Zn6N (#162) / PBEsol / energy of formation: 0.2 eV per atom
Ni3Co4Al (#123) / r²SCAN / density: 8.305 g/cm³ / mean distance to the nearest neighbour: 2.428 Å / lattice constant a: 3.434 Å / lattice constant c: 7.440 Å / mean distance from the Ni site to its 8 nearest neighbours: 2.472 Å
LaCuAuGa2 (I-4m2) / HSE06 / energy of formation: -0.6 eV per atom
SrCl2 (#194) / r²SCAN+D3(BJ) / energy of formation: -2.8 eV per atom [experimental value: SrCl2 (cubic, Fm-3m): formation enthalpy -828.9 kJ/mol (298 K)]
Cr2Cu5Ni (#139) / r²SCAN / volume: 12 Å³ per atom
Ca3FeNb2O9 (#164) / PBEsol+SOC / calculated band gap: 0.0 eV
GaScO3 (#160) / PBEsol / density: 4.670 g/cm³ / mean distance to the nearest neighbour: 2.025 Å / lattice constant a: 3.300 Å / lattice constant c: 18.40 Å / mean distance from the Sc site to its 5 nearest neighbours: 2.000 Å
CaH2 (#136) / HSE06 / energy of formation: -0.5 eV per atom [experimental value: CaH2 (Pnma): formation enthalpy -195 kJ/mol (single crystal, 298 K)]